AgPd₂Sc₃ (P4/mmm) | MACE-MPA-0 (machine-learned potential) | lowest q = 0 optical phonon frequency ν_opt (minus sign if imaginary) 65.64 cm⁻¹
Al₂CoCuRh₂Ti₂ (P4̄m2) | GGA-PBEsol | lowest q = 0 optical phonon frequency ν_opt (minus sign if imaginary) 115.1 cm⁻¹
Co₂FeInN (P4/mmm) | r²SCAN (remark: doubtful) | lowest q = 0 optical phonon frequency ν_opt (minus sign if imaginary) 122.9 cm⁻¹
BaBiCuSeTe₂ (Cmc2₁) | PET-OMat-S (machine-learned potential) | lowest q = 0 optical phonon frequency ν_opt (minus sign if imaginary) 24.91 cm⁻¹
Re₂S₆SeTa₂Te (Cm) | PET-OMAD-S (machine-learned potential) | lowest q = 0 optical phonon frequency ν_opt (minus sign if imaginary) -161.8 cm⁻¹
F₆GeW (R3̄) | GGA-PBEsol | lowest q = 0 optical phonon frequency ν_opt (minus sign if imaginary) 77.03 cm⁻¹
LiGeNO (Pmmn) | MACE-MPA-0 (machine-learned potential) | lowest q = 0 optical phonon frequency ν_opt (minus sign if imaginary) 164.7 cm⁻¹
Hf₂S₄Se₂Ti (P3m1) | PET-MAD-S 1.6+D3(BJ) (machine-learned potential) | lowest q = 0 optical phonon frequency ν_opt (minus sign if imaginary) 18.68 cm⁻¹
YPt2Ge2 (P4/nmm), at 3 GPa | CHGNet 0.3.0 (machine-learned potential) | lowest q = 0 optical phonon frequency ν_opt (minus sign if imaginary) 11.48 cm⁻¹
Al₄Ni₂Pt (R3̄m) | SevenNet-l3i5 (machine-learned potential) | lowest q = 0 optical phonon frequency ν_opt (minus sign if imaginary) 82.52 cm⁻¹
Hf3Ti3CoSeS (P-6) | HSE | lowest q = 0 optical phonon frequency ν_opt (minus sign if imaginary) 105.2 cm⁻¹
NpSe₂ (P4/nmm) | MACE-MPA-0 (machine-learned potential) | lowest q = 0 optical phonon frequency ν_opt (minus sign if imaginary) 57.35 cm⁻¹